Ta3Mo [Immm] by the Boltzmann equation for a metal (r2SCAN, scaled by Ziman's formula, with PBEsol's spin-orbit correction) => ρph(77 K) from Ziman's formula (r2SCAN, with any SOC correction) 2.57 μΩ cm
Zr3PbO [#63] by the Boltzmann equation for a metal (r2SCAN, scaled by Ziman's formula, with PBEsol's spin-orbit correction) => ρph(77 K) from Ziman's formula (r2SCAN, with any SOC correction) 25.41 μΩ cm